Simulation summary

VNbW₂C₂ (Pm) was studied in hybrid DFT (HSE06) (remark: doubtful: it includes the strain energy of another functional's geometry), where its enthalpy of formation equals -0.4 eV/atom. Within HSE03, Ir3Ni (R-3m) is found to have an electronic DOS in a window of about ±0.2 eV centered on the Fermi energy of 0.647 states/eV per atom, a spin polarization around the Fermi energy of -5.77 % and a maximum local spin moment of 1.125 μ_B. VMoSi₃Ge (Cm) (+3% biaxial strain in the (100) plane) was studied in DFT (r2SCAN), where its lowest zone-centre optic mode frequency (negative when imaginary) equals 162.8 cm^-1. Within optB88-vdW, TiV₂Mn₃ (P4/mmm) (on the lattice of TiNb2Mn3) (remark: doubtful) is found to have a calculated electronic band gap of 0.0 eV. Within DFT (r2SCAN), ordered NaHf₁.₅Zr₀.₅N₃ (Cm) (remark: doubtful) is found to have an average electron effective mass of 0.71 mₑ. ordered In₀.₂₅Ga₀.₇₅P₀.₅Sb₀.₅ (Pm) was studied in SevenNet-l3i5 (machine-learned potential), where its G_VRH equals 23.79 GPa, its E_VRH equals 61.80 GPa, its isotropic Poisson ratio (VRH) equals 0.299, its Vickers hardness predicted by an empirical model equals 3.592 GPa, its longitudinal wave speed cL in a polycrystal equals 4.092 km/s and its polycrystalline transverse sound velocity equals 2.192 km/s. Within DFT (PBEsol), Mg2TeS (Cm) is found to have a cell volume per atom of 27 A^3/atom. HfZr₂Ru₃ (P4/mmm) (-3% uniaxial strain along [001]) was studied in OFR2, where its cell volume per atom equals 17 A^3/atom. Within MACE-MPA-0 (machine-learned potential), Co2NiSi3P6 (C2) (at 8 GPa) (remark: without LO-TO splitting) is found to have a highest phonon wavenumber at q = 0 (without LO–TO splitting) of 461 cm^-1. Within DFT (PBEsol), Al₆P₅As (C222) is found to have a K0 of 84 GPa. Within PET-OMat-S (machine-learned potential), Li₃ScAs₂ (P3̄m1) (remark: without LO-TO splitting) is found to have a highest phonon wavenumber at q = 0 (without LO–TO splitting) of 464 cm^-1. Within DFT (r2SCAN), AlNi (R3̄m) is found to have a volumetric mass density of 5.829 g cm⁻³, a mean nearest-neighbor separation of 2.486 angstrom, an a-axis lattice constant of 2.696 angstrom, a c-axis length of 11.63 angstrom and a mean distance between the aluminum site and the 12 closest atoms of 2.591 angstrom. Experimentally, AlNi (CsCl type (B2), Pm-3m) has a density of 5.91 g/cm³ (theoretical density). Na₃TaSSe₃ (R3m) was studied in DFT (r2SCAN), where its volumetric mass density equals 2.445 g cm⁻³, its mean nearest-neighbor separation equals 2.527 angstrom, its a-axis lattice constant equals 9.859 angstrom, its c-axis length equals 12.56 angstrom and its mean distance between the sodium site and the 4 closest atoms equals 2.906 angstrom. Sn₃Si₄C₃ (Cm) was studied in hybrid DFT (HSE06), where its enthalpy of formation equals 0.4 eV/atom. CoNiHg₂ (P4/mmm) was studied in r²SCAN+rVV10 (remark: not the ground state), where its magnetic moment equals 0.4 Bohr magnetons per atom. Within DFT (r2SCAN), ordered Na₀.₂₅Li₀.₇₅Br (Pm3̄m) is found to have a K0 of 26 GPa.